First-principles data

Within transition-state theory on rev-vdW-DF2//r2SCAN+rVV10, the reaction O-H* + HfCl4 → O-HfCl3* + HCl at a full inhibitor layer of (dimethylamino)trimethylsilane (bound by SiMe3(NMe2) + H* → SiC3H9* + C2H7N; 2.8 per nm²) on Cu₂O(100) with 5.6×10¹⁴ cm⁻² bridging OH (copper native oxide model) (A = 1.43 nm², P = 10 Pa) (remark: not checked against measurements; from a constrained structure, not a true saddle; the products lie above the transition state; the separated products may be too high; with estimated vibrations) is found to have a log10 of the net rate per site in s⁻¹ at 150 °C, ignoring competing reactions of -18.4, a log10 of the net rate per site in s⁻¹ at 250 °C, ignoring competing reactions of -14.5 and a log10 of the net rate per site in s⁻¹ at 350 °C, ignoring competing reactions of -11.9.